We ran B2GP-PLYP-D3(BJ)//ωB97X-D3(BJ) on vapor-phase CuCl(OH2) splitting into neutral CuCl and H2O fragments (remark: not checked against measurements) and found that its bond dissociation energy D_0 is 1.23 eV. We ran PBE0-D3(BJ)//ωB97X-D3(BJ) on the gas-phase dissociation SiEtF2 → SiF2 + C2H5 (remark: not checked against measurements) and found that its bond dissociation energy D_0 is 1.74 eV. When the gas-phase dissociation GaH2(OEt) → GaH(OEt) + H is calculated with ωB97M-V//ωB97X-D3(BJ) (remark: not checked against measurements), the bond dissociation energy D_0 is 3.36 eV. We ran r²SCAN-D4//ωB97X-D3(BJ) on the gas-phase dissociation GeCl3(OSiMe3) → GeCl3 + OSiMe3 (remark: not checked against measurements) and found that its bond dissociation energy D_0 is 4.14 eV.